Task: estimate the DFT (LDA) result for Ti2Ni in Fd-3m (elements: metals).
Answer: minimum anti-site pair energy 0.38 eV